DFT results

r2SCAN run on Ir (space group Fm3̄m, cubic), (111) cleavage through a layer of substitutional Cd on Ir sites, Cd areal density 3.91 nm⁻², i.e. 1 per 4 in-plane primitive cells, uncharged cell, interlayer spacing 2.22 Å at the cut (remark: not checked against measurements) finished: change in rigid work of separation per Cd atom relative to the pure crystal = -0.77 eV, theoretical cohesive strength for rigid-block separation = 37.3 GPa, relative change in cohesive strength (peak traction) vs. the pure crystal = -12.2 %